## HfSnS4 in P2/m
r2SCAN+D3(BJ) results
average lattice thermal conductivity at 300 K: 4.950 W/mK
lattice thermal conductivity (κ_xx + κ_yy + κ_zz)/3 at 300 K with one isotope per element: 4.993 W/mK